AgAs2O6 in C2/m
functional: r2SCAN
Ag-site V<sub>zz</sub>: 16.7 ×10²¹ V/m²
Ag-site field-gradient asymmetry parameter: 0.01
As-site V<sub>zz</sub>: -2.87 ×10²¹ V/m²
As-site field-gradient asymmetry parameter: 0.56
size of the As NMR quadrupolar coupling C<sub>Q</sub>: 21.6 MHz
highest As NQR frequency: 11.4 MHz

Y-Rh-Cu compound Y<sub>2</sub>Rh<sub>2</sub>Cu<sub>15</sub> in R-3m
functional: r2SCAN
Y-site V<sub>zz</sub>: -2.11 ×10²¹ V/m²
Y-site field-gradient asymmetry parameter: 0.00
Rh-site V<sub>zz</sub>: 3.38 ×10²¹ V/m²
Rh-site field-gradient asymmetry parameter: 0.00

Y4Sc3 in R-3
functional: r2SCAN
Sc-site V<sub>zz</sub>: 0.60 ×10²¹ V/m²
Sc-site field-gradient asymmetry parameter: 0.21
size of the Sc NMR quadrupolar coupling C<sub>Q</sub>: 3.19 MHz
highest Sc NQR frequency: 0.681 MHz

Ba2CdB6O12 in R-3
functional: r2SCAN
B-site V<sub>zz</sub>: 2.57 ×10²¹ V/m²
B-site field-gradient asymmetry parameter: 0.64
size of the B NMR quadrupolar coupling C<sub>Q</sub>: 2.52 MHz
highest B NQR frequency: 1.34 MHz

magnesium indium gallium fluoride MgInGaF<sub>6</sub> in P312
functional: r2SCAN
Mg-site V<sub>zz</sub>: 0.55 ×10²¹ V/m²
Mg-site field-gradient asymmetry parameter: 0.00
size of the Mg NMR quadrupolar coupling C<sub>Q</sub>: 2.65 MHz
highest Mg NQR frequency: 0.796 MHz
In-site V<sub>zz</sub>: -2.78 ×10²¹ V/m²
In-site field-gradient asymmetry parameter: 0.00

Nb-V-Mo compound NbV<sub>2</sub>Mo<sub>6</sub> in P-1
functional: r2SCAN
Nb-site V<sub>zz</sub>: 2.40 ×10²¹ V/m²
Nb-site field-gradient asymmetry parameter: 0.45
size of the Nb NMR quadrupolar coupling C<sub>Q</sub>: 18.5 MHz
highest Nb NQR frequency: 3.04 MHz
V-site V<sub>zz</sub>: 0.39 ×10²¹ V/m²
V-site field-gradient asymmetry parameter: 0.47

strontium lanthanum ruthenium oxide SrLaRu<sub>2</sub>O<sub>6</sub> in Pmn2<sub>1</sub>
functional: r2SCAN
Sr-site V<sub>zz</sub>: -4.32 ×10²¹ V/m²
Sr-site field-gradient asymmetry parameter: 0.90
size of the Sr NMR quadrupolar coupling C<sub>Q</sub>: 31.8 MHz
highest Sr NQR frequency: 4.94 MHz
La-site V<sub>zz</sub>: -9.77 ×10²¹ V/m²
La-site field-gradient asymmetry parameter: 0.76

BaAgScTe3 in P21/m
functional: r2SCAN+rVV10
Sc-site V<sub>zz</sub>: -1.17 ×10²¹ V/m²
Sc-site field-gradient asymmetry parameter: 0.51
size of the Sc NMR quadrupolar coupling C<sub>Q</sub>: 6.21 MHz
highest Sc NQR frequency: 1.29 MHz